anatase TiO2:Zn (1 Zn replacing Ti, 1 O vacancy, 16-formula-unit cell), most stable configuration found, fully relaxed, Pm symmetry, ideal anatase axes, a ≤ b by GGA-PBEsol (remark: not checked against measurements) -> a 3.742 Å, unit-cell edge length b 3.804 Å, unit-cell edge length c 9.737 Å, V/Z 34.65 Å^3, largest cell-angle deviation Δθ_max from 90° 0.4 deg
Si-alloyed polar Pca2₁ HfO2 with Si on 6.25% of cation sites, (111) film, -2% epitaxial strain, one Hf30Si2O64 SQS supercell by LDA (remark: not checked against measurements) -> lattice constant a 5.179 Å, cell parameter b 4.907 Å, cell parameter c 4.937 Å